Computed values

Q: What does MS-B86bl give for a bismuth substitutional on iron in L12 Fe3Ge (16.7% Bi)?
A: The N(E) within ~0.4 eV of E_F is 0.659 states/eV per atom, the spin polarization P close to the Fermi level is -37.84 %, the net μ_spin per cell is 12.52 μB and the highest spin magnetic moment among all atomic sites is 2.825 μB.